Simulation summary

## InAl2P2As (Imm2)
PBE results
calculated smallest direct gap: 1.284 eV

## SnGeHf2O6, Zr_Hf center in a sheet, 1 in 6
r2SCAN results
remark: doubtful
electron affinity: 2.80 eV

## FeS (iron monosulfide) (#129), 2D slab, 1 layer
LDA results
density of states within about 0.2 eV of the Fermi level: 0.477 states/eV per atom

## PbSnSTe (#160), (11-20)-oriented surface, 4.3 Å film
HSE06 results
calculated smallest direct gap: 1.875 eV